crystal  space group  theory  net magnetic moment μ [μB per atom]
Ti2BN  Cmcm  r2SCAN+rVV10  0.00
InSn2Te3  P-3m1  r2SCAN+rVV10  0.00
KAu4Sn2  I-4c2  r²SCAN  0.00
BaPd5As2  Immm  r²SCAN  0.00